{"formula": "CdTe", "sg": "F-43m", "case": "in shear on (111) along [11-2], other stresses relaxed", "xc": "r2SCAN", "distance between the Cd-Te neighbours that the load stretches most (at 0% shear strain) [Å]": 2.838, "distance between the Cd-Te neighbours that the load stretches most (at 1.4% shear strain) [Å]": 2.839, "distance between the Cd-Te neighbours that the load stretches most (at 3.5% shear strain) [Å]": 2.841, "distance between the Cd-Te neighbours that the load stretches most (at 7% shear strain) [Å]": 2.845, "distance between the Cd-Te neighbours that the load stretches most (at 10.5% shear strain) [Å]": 2.849, "distance between the Cd-Te neighbours that the load stretches most (at 14% shear strain) [Å]": 2.854}